With HSE06 on r2SCAN geometries, we obtain for an In atom (bonded to 6 O; 3.47 Å from the defect) at an O vacancy holding two H (charge +2; as one H on metal and a hydroxyl; the missing O was bonded to 4 In; nearest metals In at 2.1 Å, In at 2.3 Å, In at 2.3 Å, In at 2.6 Å and Ga at 3.5 Å) in amorphous In-Ga-Zn oxide (In:Ga:Zn = 3:1:2) (remark: such values missed their lab check, which had only other elements; a learned potential made the glass) a ¹¹⁵In quadrupolar coupling constant C_Q of -393 MHz.

With r2SCAN on HSE06 geometries, we obtain for a pair made of scandium replacing hafnium and aluminum replacing hafnium (Sc_Hf–Al_Hf) in ordered Hf0.5Zr0.5O2 [Pc] (polar orthorhombic phase, Hf and Zr in alternate (001) planes, charge -1, spin 1/2, about C1 symmetry, nucleus: O with 1 Al at 1.91 Å, 1 Zr at 2.33 Å and 1 Sc at 2.58 Å, with the most spin) (remark: this charge is never the stable one; in a test radical the isotropic part was over 25% off the all-electron value) a Fermi contact hyperfine coupling a_iso of ¹⁷O of -90.4 MHz and an A_dip(¹⁷O) (A∥ = A_iso + 2A_dip) of -110 MHz.

Calculations on interstitial H in the Ti(0001) subsurface (1.9 H atoms/nm², most stable site 2.15 to 4.3 Å deep) with RPBE on rescaled rev-vdW-DF2 geometries (remark: the same calculation in rev-vdW-DF2 missed its lab check on pure metals; magnetic, but relaxed without spin) yield an energy relative to adsorbed H of 0.64 eV.

Calculations on an O atom (bonded to 1 In and 2 Ga at 1.86 to 2.25 Å) in a-InGaO (In:Ga = 1:2) (defect-free, quenched sample 6) with HSE06 on r2SCAN geometries (remark: such values missed their lab check; a learned potential made the glass) yield a ¹⁷O quadrupolar coupling constant C_Q of 6.17 MHz.

Calculations on an unsupported (101) thin film of I41/amd anatase TiO2 with a thickness of 6 metal-atom layers (2×1 cell, bare, doped with 2 Al for Ti and 1 O vacancy per 39 Å² cell, dopants in the middle layers) with one-shot HSE06 on r2SCAN+rVV10 orbitals and geometries (remark: not checked against measurements) yield a solution energy (taking up corundum and giving off rutile TiO2) of 0.824 eV per Al.

Calculations on Sr5Ti4O13:Zr (Ruddlesden-Popper structure, 2 Zr in place of Ti per 2 f.u.) (lowest arrangement found, stress-free, space group Cc) with r2SCAN+rVV10 (remark: not checked against measurements) yield a largest oxygen shift from the ideal position of 0.57 Å.

With r²SCAN, we obtain for F bound to the N vacancy in Ta5N6 [P63/mcm] (F next to 4 Ta and 4 N) (remark: not checked against measurements; the real crystal is probably full of vacancies, unlike this ideal one) a vacancy trapping energy of interstitial fluorine neglecting zero-point energy (positive when trapping is favorable) of 2.67 eV and an Eb of interstitial F to the vacancy (with ZPE, Eb > 0 for attraction) of 2.69 eV.

Calculations on the nitrogen-vacancy–hydrogen complex near the interface of SiO2-capped polar GaN (3.9 Å into the GaN from interface 1, the Ga face, (0001), of GaN against SiO2) with HSE06 (remark: one site in one model; this method missed its lab check) yield an a_iso (69Ga, atom with the most spin, q = +1) of 859.6 MHz.

With harmonic transition-state theory on rev-vdW-DF2, we obtain for Ir(c-CCHCHCHCH)* → Ir* + c-CCHCHCHCH* on Ir(111) (remark: this method missed its lab check on barriers; an adsorbate's ring lies on the surface, and has nearly left its metal) a log₁₀ of the forward rate constant kf (s⁻¹) at 200 °C of 2.7, a log₁₀ of the forward rate constant kf (s⁻¹) at 300 °C of 4.5 and a log₁₀ of the forward rate constant kf (s⁻¹) at 400 °C of 5.8.

Calculations on iridium replacing scandium (Ir_Sc) in ordered Sc0.125Al0.875N [Cm] (an ordered alloy) with G0W0 from r2SCAN + r2SCAN relaxation energies (remark: spin-orbit coupling matters here, and is left out; less sure for a partly filled d or f shell; a charge may not be stable; an unsure finite-size correction; the carriers may be the host's own; the host's gap may be too narrow; not converged with the cell's size; not checked against measurements) yield a (+3/+2) triple donor level above the valence band of 0.08 eV.

Calculations on a pair made of zirconium replacing yttrium and zirconium replacing yttrium (Zr_Y–Zr_Y) in bixbyite yttria (charge -1, spin 1/2, on the Y site with 6 O at a mean 2.28 Å and the Y site with 6 O at a mean 2.28 Å, about C1 symmetry, nucleus: Zr with 6 O at 2.10 to 2.81 Å, part of the defect, 3.49 Å from the atom with the most spin) with PBEsol on HSE06 geometries (remark: hardly checked against measurements for such a metal; the orbital term is left out, and may be large; the isotropic part lacks core polarization) yield a ⁹¹Zr dipolar hyperfine term T (A∥ = a_iso + 2T) of 0.39 MHz.

With HSE06 + a hydrogenic model with r2SCAN's band mass, we obtain for a lithium interstitial defect (Li_i) in 3R-molybdenum disulphide [R3m] (remark: a lower state may be missing; this method missed its lab check) a (+1/0) donor level above the valence band of 1.22 eV and a (+1/0) donor level below the conduction band of 0.08 eV.

With LDA, we obtain for ZrO2 (polar orthorhombic Pca2₁) doped with Lu on 6.25% of the cation sublattice and charge-balanced by vacancies on 1.56% of O sites ((001) film at 0% biaxial strain, one quasi-random Zr30Lu2O63 cell, uniform polarization reversal through the tetragonal structure) (remark: the same calculation in r2SCAN+rVV10 missed its lab check; real films switch at far lower fields) an intrinsic coercive field from max. dE/dP along the path, forward switching of 7.9 MV/cm and an Ec (intrinsic, max. path slope, backward) of 6.6 MV/cm.

With ωB97M-V//r2SCAN+rVV10, we obtain for HCOOH adsorbed at the bare (001) face of monoclinic HfO2 (coverage 0.95 per nm², intact) (remark: the surface is metastable, as it has a lower form; at best metastable, as a reacted form is lower in r2SCAN+rVV10; a bond of the surface opens) an adsorbate binding energy Eb (more negative = stronger binding) of -2.91 eV.

Calculations on H interstitial in amorphous In-W-O (In:W = 5:1) (165-atom sample no. 2, Fermi level at the conduction band minimum, against ½H2) with HSE06 (remark: a learned potential made the glass; not checked against measurements; includes a lasting rearrangement of the glass) yield a defect formation energy at the lowest-energy site (q = -1, OH beside two trapped electrons) of -0.36 eV.

With r2SCAN-D4/SMD//B3LYP-D4 with 12 explicit outer waters, we obtain for the ionization of [Sr(C2O4)(H2O)6] in water to its conjugate base [Sr(C2O4)(OH)(H2O)5]⁻ and H⁺ (ligand, in any protonation state: oxalate) (remark: the same calculation in ωB97M-V/SMD missed its lab check; the method's mean absolute error on like measurements is 2.6 log units) a pK_a at 25 °C of 9.6.